Calculated properties

Formula, System, Functional, Remark, Result
bare (100) face of TiN, "Mo(CO)6 adsorbed on a full inhibitor layer of pivalic acid (bound by tBuCOOH → C5H9O2* + ½ H2; 3.9 per nm²), 1.78 nm² periodic slab model", r2SCAN+rVV10, its electronic state is in doubt; the reference layer relaxed to a lower form, "nearest-neighbor distance from the molecule's O to inhibitor H 2.58 Å; vertical position of the precursor's Mo atom relative to the topmost non-hydrogen atom of the unperturbed layer, positive above 3.7 Å; Q_Bader(adsorbate) -0.02 e"
clean (0001) surface of ruthenium, "tricarbonyl(trimethylenemethane)ruthenium adsorbed on a full inhibitor layer of benzenethiol (bound by PhSH → C6H5S* + ½ H2; 1.9 per nm²), 1.57 nm² periodic slab model", r2SCAN+rVV10, -, "nearest-neighbor distance from the molecule's O to inhibitor H 2.58 Å; vertical position of the precursor's Ru atom relative to the topmost non-hydrogen atom of the unperturbed layer, positive above 3.7 Å; Q_Bader(adsorbate) -0.02 e"
clean (110) surface of tungsten, "(cyclopentadienyl)trimethoxohafnium adsorbed on a full inhibitor layer of butanethiol (bound by BuSH → C4H9S* + ½ H2; 6.1 per nm²), less one molecule per cell,, 1.48 nm² periodic slab model", r2SCAN+rVV10, the reference layer relaxed to a lower form, "nearest-neighbor distance from the molecule's O to inhibitor H 2.34 Å; vertical position of the precursor's Hf atom relative to the topmost non-hydrogen atom of the unperturbed layer, positive above 2.0 Å; Q_Bader(adsorbate) 0.00 e"